DFT results

[RPBE//rev-vdW-DF2] an adlayer of atomic H on Sc/Si-terminated ScSi(010) (axes c < a < b), 1.16 nm² cell (remark: not checked against measurements): mean energy of formation per adsorbate from H2(g) at 0.9 per nm² = -0.31 eV, mean energy of formation per adsorbate from H2(g) at 2.6 per nm² = -0.29 eV, mean energy of formation per adsorbate from H2(g) at 5.2 per nm² = -0.14 eV, mean energy of formation per adsorbate from H2(g) at 6.9 per nm² = -0.07 eV, mean energy of formation per adsorbate from H2(g) at 9.5 per nm² = -0.02 eV, mean energy of formation per adsorbate from H2(g) at 12.0 per nm² = 0.01 eV
[optB88-vdW//rev-vdW-DF2] adlayer of atomic Si on Si/Ti-terminated C54-TiSi2(131) (axes a < b < c), supercell area of 1.11 nm² (remark: not checked against measurements): mean formation energy per adsorbate at 0.9 per nm², against SiH4(g) and H2(g) = -0.71 eV, mean formation energy per adsorbate at 2.7 per nm², against SiH4(g) and H2(g) = -0.66 eV, mean formation energy per adsorbate at 8.1 per nm², against SiH4(g) and H2(g) = -0.29 eV, mean formation energy per adsorbate at 10.9 per nm², against SiH4(g) and H2(g) = -0.26 eV, mean formation energy per adsorbate at 13.6 per nm², against SiH4(g) and H2(g) = -0.24 eV, mean formation energy per adsorbate at 16.3 per nm², against SiH4(g) and H2(g) = -0.11 eV
[r2SCAN+rVV10//rev-vdW-DF2] adlayer of MoCp on Mo(321), supercell area of 1.67 nm² (remark: not checked against measurements): average formation energy per adsorbed species at 0.6 per square nanometre, referred to solid molybdenum and the gases CH4 and H2 = 4.33 eV, average formation energy per adsorbed species at 1.2 per square nanometre, referred to solid molybdenum and the gases CH4 and H2 = 4.11 eV, average formation energy per adsorbed species at 1.8 per square nanometre, referred to solid molybdenum and the gases CH4 and H2 = 4.19 eV, average formation energy per adsorbed species at 2.4 per square nanometre, referred to solid molybdenum and the gases CH4 and H2 = 4.16 eV, average formation energy per adsorbed species at 3.6 per square nanometre, referred to solid molybdenum and the gases CH4 and H2 = 4.65 eV, average formation energy per adsorbed species at 4.2 per square nanometre, referred to solid molybdenum and the gases CH4 and H2 = 4.89 eV
[RPBE//rev-vdW-DF2] an adlayer of Me-amd on Si-terminated NiSi2(111), 1.54 nm² cell, Me-amd: N,N'-dimethylacetamidinate (remark: not checked against measurements; at best metastable in rev-vdW-DF2; a forced packing, past saturation): adlayer energy of formation normalized per adsorbate, 4.6 adsorbates per nm², reference gases CH4, NH3 and H2 = 6.76 eV
[rev-vdW-DF2] adsorbed layer of Cl atoms on Al/Co-terminated CoAl(110), supercell area of 0.91 nm² (remark: not checked against measurements; the surface itself rearranges; at best metastable in rev-vdW-DF2; lies above a mixture of thinner and denser layers in rev-vdW-DF2): mean energy of formation per adsorbate from Cl2(g) at 12.1 per nm² = -1.55 eV
[optB88-vdW//rev-vdW-DF2] CH3O-covered Al-terminated Al3Ta(110), supercell area of 1.4 nm² (remark: not checked against measurements; the surface itself rearranges; lies above a mixture of thinner and denser layers in rev-vdW-DF2): adlayer energy of formation normalized per adsorbate, 12.2 adsorbates per nm², reference gases CH4, H2O and H2 = -0.08 eV
[RPBE//rev-vdW-DF2] SiH overlayer on tetragonal MoSi2(112) with Si termination, supercell area of 1.24 nm² (remark: not checked against measurements): mean formation energy per adsorbate at 0.8 per nm², against SiH4(g) and H2(g) = -0.02 eV, mean formation energy per adsorbate at 7.3 per nm², against SiH4(g) and H2(g) = 0.02 eV, mean formation energy per adsorbate at 9.7 per nm², against SiH4(g) and H2(g) = 0.11 eV
[rev-vdW-DF2] Cp overlayer on the (10-15) face of ruthenium, supercell area of 1.35 nm² (remark: not checked against measurements; a forced packing, past saturation): mean formation energy per adsorbate at 5.2 per nm², against CH4(g) and H2(g) = 5.01 eV
[r2SCAN+rVV10//rev-vdW-DF2] NH-covered Al-terminated Al3Ti(110), supercell area of 1.4 nm² (remark: not checked against measurements; lies above a mixture of thinner and denser layers in rev-vdW-DF2): mean formation energy per adsorbate at 6.4 per nm², against NH3(g) and H2(g) = -0.92 eV, mean formation energy per adsorbate at 8.6 per nm², against NH3(g) and H2(g) = -0.86 eV, mean formation energy per adsorbate at 10.7 per nm², against NH3(g) and H2(g) = -0.85 eV
[RPBE//rev-vdW-DF2] an adlayer of EtCp on Si-terminated CoSi2(111), 1.49 nm² cell (remark: not checked against measurements; lies above a mixture of thinner and denser layers in rev-vdW-DF2): mean formation energy per adsorbate at 3.4 per nm², against CH4(g) and H2(g) = 9.02 eV
[r2SCAN+rVV10//rev-vdW-DF2] SiH3-covered Ru/Si-terminated RuSi(110) in the CsCl structure, supercell area of 0.97 nm² (remark: not checked against measurements; the surface itself rearranges; a forced packing, past saturation): mean formation energy per adsorbate at 9.3 per nm², against SiH4(g) and H2(g) = -0.26 eV
[rev-vdW-DF2] an adlayer of SiF on Si-terminated PtSi(011) (axes b < a < c), 1.58 nm² cell (remark: not checked against measurements; the surface itself rearranges): adlayer energy of formation normalized per adsorbate, 10.8 adsorbates per nm², reference gases HF, SiH4 and H2 = -1.38 eV
[optB88-vdW//rev-vdW-DF2] an adlayer of HCOO on Ir(211), 1.09 nm² cell (remark: lies above a mixture of thinner and denser layers in rev-vdW-DF2): adlayer energy of formation normalized per adsorbate, 6.4 adsorbates per nm², reference gases H2O, CH4 and H2 = 0.88 eV
[r2SCAN+rVV10//rev-vdW-DF2] adsorbed layer of P atoms on Al/Ni-terminated NiAl(110), supercell area of 0.94 nm² (remark: not checked against measurements): mean formation energy per adsorbate at 1.1 per nm², against PH3(g) and H2(g) = -1.17 eV, mean formation energy per adsorbate at 4.3 per nm², against PH3(g) and H2(g) = -1.13 eV, mean formation energy per adsorbate at 6.4 per nm², against PH3(g) and H2(g) = -0.96 eV, mean formation energy per adsorbate at 8.5 per nm², against PH3(g) and H2(g) = -0.86 eV, mean formation energy per adsorbate at 10.7 per nm², against PH3(g) and H2(g) = -0.74 eV, mean formation energy per adsorbate at 12.8 per nm², against PH3(g) and H2(g) = -0.63 eV
[RPBE//rev-vdW-DF2] an adlayer of Al(CH3) on Cu(111), 0.9 nm² cell (remark: not checked against measurements; the surface itself rearranges; at best metastable in rev-vdW-DF2): average formation energy per adsorbed species at 12.2 per square nanometre, referred to solid aluminum and the gases CH4 and H2 = 1.18 eV
[RPBE//rev-vdW-DF2] CH2CHCH2-covered Ni/Si-terminated NiSi(111), supercell area of 1.16 nm² (remark: not checked against measurements; the surface itself rearranges): mean formation energy per adsorbate at 6.0 per nm², against CH4(g) and H2(g) = 3.91 eV, mean formation energy per adsorbate at 6.9 per nm², against CH4(g) and H2(g) = 4.18 eV